[HSE06 ΔSCF on r2SCAN+rVV10 geometries] bare (111) slab of bixbyite-phase In2O3, surface In atom (bonded to 5 O, and to O of the adsorbate; 0.9 Å below the adsorbate-free surface's top heavy atom; one of 2 alike) beside reacted HCOOH (split into CHO2 (on In) and H (on O)), adsorption density 0.56 nm⁻² (remark: its calibration, in a metal, may not carry over; other products may be lower): In 3d5/2 binding energy (referenced to the vacuum level of the adsorbate-free surface, calibrated to one measured line) = 449.58 eV